Calculated properties

Calculations on CaBiGaO4 in Cmcm with HSE yield a theoretical band gap of 2.76 eV.
Calculations on monoclinic NH4SbCl6 in C2/c with HSE yield a theoretical band gap of 3.41 eV.
With r2SCAN+U, we obtain for orthorhombic Ti2Mn6Ca7SrO24 in Amm2 a theoretical band gap of 1.17 eV.
Calculations on triclinic C9H14N2O2S2 in P-1 with HSE yield a theoretical band gap of 3.60 eV.
Calculations on orthorhombic Ca6Ba5 in Immm with r²SCAN yield a theoretical band gap of 0.00 eV.
With HSE, we obtain for monoclinic Pt2Pd5Ni4 in C2/m a theoretical band gap of 0.00 eV.
Calculations on CsK2Sn2Cl7 in Imm2 with HSE yield a theoretical band gap of 2.84 eV.
Calculations on monoclinic PuSrCl4 in C2/c with HSE yield a theoretical band gap of 1.48 eV.
With HSE, we obtain for Cr2O(PO4)2 in Pnma a theoretical band gap of 0.54 eV.
With HSE, we obtain for orthorhombic BaB2Se4 in Cccm a theoretical band gap of 2.54 eV.
With r2SCAN+U, we obtain for trigonal NiBiPoO6 in P-31c a theoretical band gap of 0.00 eV.
Calculations on orthorhombic Sn8In3Ba3 in Immm with r²SCAN yield a theoretical band gap of 0.00 eV.
With HSE, we obtain for rhombohedral PtMgSr2O6 in R-3 a theoretical band gap of 0.44 eV.
Calculations on orthorhombic ZnMgLa2Te5 in Cmc21 with r2SCAN+rVV10 yield a theoretical band gap of 1.06 eV.
With HSE, we obtain for triclinic SrSi7P10 in P1 a theoretical band gap of 1.36 eV.
With HSE, we obtain for YCo3 in Pmmn a theoretical band gap of 0.00 eV.
Calculations on W2N3 in Cm with r²SCAN yield a theoretical band gap of 0.00 eV.
Calculations on La2Ir2Sn in C2/c with HSE yield a theoretical band gap of 0.00 eV.
With HSE, we obtain for monoclinic NpScK2S4 in P2/m a theoretical band gap of 1.23 eV.
With HSE, we obtain for monoclinic NiGdB5O10 in P21/c a theoretical band gap of 5.23 eV.
Calculations on TlLa(SeO3)2 in C2/c with HSE yield a theoretical band gap of 4.92 eV.
Calculations on orthorhombic ScCuY2Te5 in Cmc21 with HSE yield a theoretical band gap of 0.53 eV.
Calculations on monoclinic VRb3O3Se in P21/m with HSE yield a theoretical band gap of 3.99 eV.
With r²SCAN, we obtain for monoclinic AuY4SeS2 in P2/m a theoretical band gap of 0.00 eV.
With HSE, we obtain for monoclinic TcCs2Cl2F4 in C2/m a theoretical band gap of 3.92 eV.
Calculations on orthorhombic Eu3LiSiO4Cl3 in Pmna with HSE yield a theoretical band gap of 2.81 eV.
Calculations on orthorhombic ThAcTe6 in Amm2 with r2SCAN+rVV10 yield a theoretical band gap of 0.00 eV.
With HSE, we obtain for rhombohedral Y3SmLi4S8 in R-3m (remark: 4f levels left out) a theoretical band gap of 2.84 eV.
Calculations on YPd3Al2 in P63/mmc with r²SCAN yield a theoretical band gap of 0.00 eV.
With HSE, we obtain for BaSrGe in P4/nmm a theoretical band gap of 0.27 eV.
With HSE, we obtain for perovskite KCoF3 in Pm-3m a theoretical band gap of 5.07 eV.
With r2SCAN+rVV10, we obtain for monoclinic HfBaBr6 in C2/m a theoretical band gap of 3.21 eV.